Calculated properties

- ordered Ta3Te1.5S0.5 (Amm2, orthorhombic): vdW-DF-cx average DOS within approximately ±0.4 eV of the Fermi level 0.555 states/eV per atom
- InGa3P2Bi2 (Amm2, orthorhombic): PBEsol average DOS within approximately ±0.4 eV of the Fermi level 0.143 states/eV per atom
- TaPd2 (Cmcm, orthorhombic): PBEsol+SOC average DOS within approximately ±0.4 eV of the Fermi level 0.589 states/eV per atom
- Sc6Ir3RuTl2 (I4mm, tetragonal): SG4 average DOS within approximately ±0.4 eV of the Fermi level 0.414 states/eV per atom, E_mix (ref. Sc3Ru2Tl and Sc3Ir2Tl, both P4/mmm) -10.72 meV per atom
- Nb2Rh2In (I4/mmm): r2SCAN average DOS within approximately ±0.4 eV of the Fermi level 0.804 states/eV per atom, max. Γ phonon freq. (computed cell) 248.3 1/cm
- FeCo2In2Ga2 (Fmmm): PBEsol (remark: doubtful: two programs disagree under PBEsol) average DOS within approximately ±0.4 eV of the Fermi level 0.587 states/eV per atom, largest atomic spin magnetic moment 1.126 μB
- MoCo6Ga (P4/mmm): r2SCAN average DOS within approximately ±0.4 eV of the Fermi level 1.038 states/eV per atom, max. Γ phonon freq. (computed cell) 283.4 1/cm
- Y8Ru2CoNi (P422, tetragonal): MS0 average DOS within approximately ±0.4 eV of the Fermi level 1.031 states/eV per atom
- TaNi2Si2 (Fmmm): LDA average DOS within approximately ±0.4 eV of the Fermi level 0.513 states/eV per atom
- NbCu2 (P6/mmm, hexagonal): HSE06 average DOS within approximately ±0.4 eV of the Fermi level 0.307 states/eV per atom
- LaYSc2Au4Ga4 (C2/m, monoclinic): LDA average DOS within approximately ±0.4 eV of the Fermi level 0.565 states/eV per atom
- WNbGeSi3 (P4/mmm, tetragonal): MS2 average DOS within approximately ±0.4 eV of the Fermi level 0.246 states/eV per atom
- Ti4As4Te3Se (C2, monoclinic): PBEsol (remark: doubtful: it relaxed to a cell whose proportions differ from the given one's by over 8%) average DOS within approximately ±0.4 eV of the Fermi level 0.220 states/eV per atom, Hill-averaged shear modulus G_H 75.96 GPa, Hill-averaged Young's modulus 182.0 GPa, max. Γ phonon freq. (computed cell) 312.1 1/cm, E_mix (ref. TiAsTe and TiAsSe, both Immm) 11.64 meV per atom, Poisson's ratio (Voigt–Reuss–Hill average) 0.198
- ordered Mg0.5Zn1.5Pt (Cmmm, orthorhombic): r²SCAN+SOC average DOS within approximately ±0.4 eV of the Fermi level 0.303 states/eV per atom
- Sr2Mg2Au2Si3Ge (C2, monoclinic): r2SCAN average DOS within approximately ±0.4 eV of the Fermi level 0.225 states/eV per atom, max. Γ phonon freq. (computed cell) 401.2 1/cm, E_mix (ref. SrMgAuSi2 and SrMgAuGe2, both I-4m2) -1.812 meV per atom
- Sc2AsSe (C2/m, monoclinic): HSE06 average DOS within approximately ±0.4 eV of the Fermi level 0.348 states/eV per atom
- Ta3NbSe8 (R-3m): r²SCAN+D3(BJ) average DOS within approximately ±0.4 eV of the Fermi level 0.487 states/eV per atom
- TaVIr6Al4 (I4/mmm, tetragonal), +1.2% strain applied along the [001] axis: rMS-RPBEl average DOS within approximately ±0.4 eV of the Fermi level 0.365 states/eV per atom, strain energy E_s 1.517 meV per atom, σ_uniaxial (tensile > 0) 3.025 GPa
- MnCo3Ni (Cm): LDA (remark: doubtful) average DOS within approximately ±0.4 eV of the Fermi level 1.551 states/eV per atom, spin polarisation of the electronic states near the Fermi level -21.35 %, largest atomic spin magnetic moment 1.207 μB
- Sc6Co3NiZn2 (I4mm, tetragonal): PBEsol average DOS within approximately ±0.4 eV of the Fermi level 0.641 states/eV per atom, spin polarisation of the electronic states near the Fermi level 2.74 %, Hill-averaged shear modulus G_H 48.00 GPa, Hill-averaged Young's modulus 125.1 GPa, max. Γ phonon freq. (computed cell) 284.8 1/cm, largest atomic spin magnetic moment 0.457 μB
- ZrPd8 (I4/mmm, tetragonal): HSE06 average DOS within approximately ±0.4 eV of the Fermi level 0.612 states/eV per atom
- CrS2 (Pa-3, cubic): HSE06 average DOS within approximately ±0.4 eV of the Fermi level 0.054 states/eV per atom, spin polarisation of the electronic states near the Fermi level 35.72 %, largest atomic spin magnetic moment 2.825 μB
- Nb8NiRu3 (C2/m, monoclinic): HSE06 average DOS within approximately ±0.4 eV of the Fermi level 0.626 states/eV per atom
- Mg2Y6Ga3Si (I4mm, tetragonal), (001) in-plane biaxial strain of -1.6%: HSE06 average DOS within approximately ±0.4 eV of the Fermi level 0.475 states/eV per atom, strain energy E_s 3.583 meV per atom, average in-plane stress (tensile positive) -1.366 GPa